First-principles data

## H at the Σ19 (116)[1-10] symmetric tilt grain boundary in bcc Mo, interstitial, 3.27 solute atoms per nm²
LAK + Landauer transport results
remark: the same calculation in r2SCAN missed its lab check on pure metals' clean boundaries; may not be converged
excess specific resistance relative to the clean boundary: -0.046 fΩ m²
area-specific resistance: 0.850 fΩ m²
mean electron reflection probability: 50.4 %
area-normalised Landauer conductance, G/A: 0.5928 ×10¹⁵ S/m²